Computed values

## V₃Pd₂Pt (space group P4/mmm), +2.4% [110] uniaxial strain, lateral dimensions fixed
DFT (r2SCAN) results
electronic density of states near the Fermi level (within about 0.2 eV): 0.842 states/eV per atom
E(ε) − E(0): 7.829 meV/atom
applied uniaxial stress (σ > 0 for tension): 7.249 GPa